First-principles data

the gas-phase dissociative electron attachment e⁻ + V(tBu)Cl3 → VCl3 + tBu⁻ | PBE0-D3(BJ)//ωB97X-D3(BJ) (remark: not checked against measurements) | thermochemical threshold energy at 0 K 1.80 eV